First-principles data

Calculations on a Zn atom (neighbours O at 1.96, 1.97, 1.97 and 2.08 Å; H at 1.73 Å; nearest metal Zn at 2.79 Å; 1.73 Å from the defect) at interstitial H (charge 0; as H on metal; nearest metals Zn at 1.7 Å, Zn at 1.8 Å, In at 2.4 Å, Zn at 2.5 Å and In at 3.2 Å) in amorphous InGaZnO4 with LAK on r2SCAN geometries (remark: a learned potential made the glass; this form is never the stable one in HSE06) yield an integrated s spin density within the atom's PAW sphere of -0.009 electrons, a p-projected spin density integrated over the atomic PAW sphere of -0.002 electrons and a d-orbital spin population in the atom's PAW sphere of 0.067 electrons.